According to r2SCAN-L, Sn3Si5C6Ge2 (space group P3m1) (remark: doubtful: it includes the strain energy of another functional's geometry) has a ΔH_f of 0.35 eV/atom.

At the r2SCAN+D3(BJ) level, InAl2Sb3 (space group Imm2) (remark: doubtful: it includes the strain energy of another functional's geometry) shows a ΔH_f of -0.21 eV/atom.

At the MACE-MPA-0 (machine-learned potential) level, Ta2VMn3 (space group P63/mmc) shows a ΔH_f of -0.31 eV/atom.

At the PBEsol level, LiRu2P (space group Cmcm) shows a ΔH_f of -0.37 eV/atom.

According to r2SCAN, SrLi2Ni (space group Cmcm) has a ΔH_f of 0.12 eV/atom.

At the r2SCAN level, MoTlOF2 (space group P4/mmm) shows a ΔH_f of -1.81 eV/atom.

At the PBEsol level, Fe6BSi2 (space group P-62m) shows a ΔH_f of -0.41 eV/atom.

According to HSE06, CaLa2HfO6 (space group R-3) has a ΔH_f of -3.55 eV/atom.

At the HSE06+D3(BJ) level, C23H12F3NO6Te4 (space group P-1) (remark: doubtful: it includes the strain energy of another functional's geometry) shows a ΔH_f of -0.21 eV/atom.

According to RPA@PBEsol, FeCo2Pt (space group P4/mmm) (remark: doubtful: it includes the strain energy of another functional's geometry) has a ΔH_f of -0.14 eV/atom.

According to LDA, Hf3Rh4Ni (space group P4/mmm) (remark: doubtful: it includes the strain energy of another functional's geometry) has a ΔH_f of -0.69 eV/atom.

At the SCAN level, CsAgF4 (space group P4/mmm) shows a ΔH_f of -1.91 eV/atom.

At the r2SCAN level, Nb2Ru5Ir (space group Pmmm) shows a ΔH_f of -0.26 eV/atom.

According to r2SCAN, HfMnRhNi (space group F-43m) has a ΔH_f of -0.57 eV/atom.

According to r2SCAN, WPSe5 (space group C2/c) has a ΔH_f of -0.08 eV/atom.

At the PBEsol level, BaSrMg5Ag5 (space group Pmmm) shows a ΔH_f of -0.21 eV/atom.

According to PET-OMat-S (machine-learned potential), W2CoPtNi2 (space group P4mm) has a ΔH_f of 0.01 eV/atom.

According to PBEsol, CdPb3Se4 (space group I-42m) has a ΔH_f of -0.32 eV/atom.

At the LDA level, ordered Cd0.75Zn0.25Se0.5Te0.5 (space group R3m) shows a ΔH_f of -0.34 eV/atom.

At the HSE06 level, CaHfSiGeO7 (space group P1) shows a ΔH_f of -2.97 eV/atom.

According to HSE06, CaNiO3 (space group P63mc) has a ΔH_f of -1.67 eV/atom.

According to MACE-MPA-0 (machine-learned potential), ordered Hg0.375Zn0.625S0.75Se0.25 (space group P3m1) has a ΔH_f of -0.51 eV/atom.

According to HSE06, ordered AlP0.8Sb0.2 (space group R3m) has a ΔH_f of -0.58 eV/atom.

At the optB86b-vdW level, Fe4Ir2GaSi (space group P-4m2) (remark: doubtful: it includes the strain energy of another functional's geometry) shows a ΔH_f of -0.27 eV/atom.